Simulation summary

| crystal | symmetry | case | method | surface energy referenced to the bulk and molecular H$_2$ [J m⁻²] |
|---|---|---|---|---|
| SiGe | P-6m2 | (0001) surface, 12.9 Å film, hydrogen-capped | SCAN | 0.308 |